crystal & case & method & remark & adsorbate binding energy Eb (more negative = stronger binding) [eV] \\
\hline
InMe3 adsorbed on dried amorphous SiO2, with strained, exposed Si and 1.4 free OH per nm² & undissociated, 0.69 molecules/nm² & r2SCAN+rVV10 & this method missed its lab check; one small patch, and a learned potential made the glass; the surface is metastable, as it has a lower form; at best metastable, as a reacted form is lower in r2SCAN+rVV10 & -0.84 \\